Computed values

AM05 predicts that neutral interstitial Si in ordered Si₀.₇₅Ge₀.₂₅ (#44) (in the silicon-rich limit, using a cell of 32 atoms) (remark: doubtful: it includes the strain energy of another functional's geometry) has a ΔE_f of 2.6 eV. LDA predicts that a neutral S vacancy (4-fold site) in NiGa2S4 (C2/m) (28-atom cell, from the pure elements) (remark: doubtful: it includes the strain energy of another functional's geometry) has a ΔE_f of 1.8 eV. PBEsol gives a neutral Al antisite on the Ga site (site 4 of 4) in Ga₂Al₂P₃As (#6) (32-site supercell, all Δμ = 0 relative to the elemental phases) a ΔE_f of -0.3 eV. PBE gives the neutral Sn vacancy in NiAs-type SnCu (in the copper-rich limit, using a cell of 32 atoms) (remark: doubtful: it includes the strain energy of another functional's geometry) a ΔE_f of 1.6 eV. PBE predicts that the neutral W vacancy in TiW₂B₆ (#166) (36-site supercell, all Δμ = 0 relative to the elemental phases) has a ΔE_f of -0.6 eV. PBE predicts that a neutral Cu antisite on the P site in Cu₃P (#165) (in the phosphorus-rich limit, using a cell of 24 atoms) has a ΔE_f of 0.5 eV. PBEsol gives neutral interstitial Pb in Pb₂CdS₂Se (#164) (24-site supercell, all Δμ = 0 relative to the elemental phases) (remark: doubtful) a ΔE_f of 2.7 eV. WC gives a neutral Ga antisite on the Nb site in lacunar spinel GaNb₄Se₈ (26-site supercell, all Δμ = 0 relative to the elemental phases) (remark: doubtful: it includes the strain energy of another functional's geometry) a ΔE_f of 1.4 eV. PET-OMAD-S+D3(BJ) (machine-learned potential) predicts that a neutral Se vacancy in W2S3Se (P3m1) (24-atom cell, from the pure elements) has a ΔE_f of 3.1 eV. PET-OMAD-S (machine-learned potential) gives a neutral In antisite on the Sn site in In₂CdSnO₄ (#25) (32-site supercell, all Δμ = 0 relative to the elemental phases) a ΔE_f of 0.0 eV. PET-OMat-S (machine-learned potential) predicts that the neutral Ti vacancy in TiTaCN (#160) (28-site supercell, all Δμ = 0 relative to the elemental phases) has a ΔE_f of 3.9 eV. PBEsol gives a neutral Al antisite on the Ga site in Al₂InGaO₆ (#146) (40-site supercell, all Δμ = 0 relative to the elemental phases) (remark: doubtful: the cell isn't fully relaxed) a ΔE_f of -2.8 eV.